Calculated properties

Calculations on a vanadium-for-aluminum substitution in wurtzite aluminum nitride (charge +1, spin 1/2, about Cs symmetry, nucleus: V with 4 N at 1.87 to 1.91 Å, part of the defect and with the most spin) with r2SCAN on HSE06 geometries (remark: not checked against measurements; sensitive to the k-mesh) yield a ⁵¹V nuclear quadrupole coupling constant (NQCC) of -7.69 MHz.